First-principles data

Formula	Case	Method	Remark	Transition level above valence band of Si0.75Ge0.25 (+1/0) [eV]	Transition level below conduction band of Si0.75Ge0.25 (+1/0) [eV]	Transition level above valence band of amorphous SiO2 (+1/0) [eV]	Transition level below conduction band of amorphous SiO2 (+1/0) [eV]
interstitial H near the interface of SiO2 on relaxed Si0.75Ge0.25(001)	8.6 Å into the Si0.75Ge0.25 from interface 1, bonded to 2 Si at charge +1, bonded to 1 Si at charge -1	HSE06	one site in one model; a metastable level; this method missed its lab check	0.75	0.25	4.92	2.55